crystal, symmetry, case, theory, average volume per atom [Å^3/atom]
ordered Hf0.375Zr0.625N, "P-6m2, No. 187", +0.75% uniaxial strain along [0001], DFT-r2SCAN, 11.9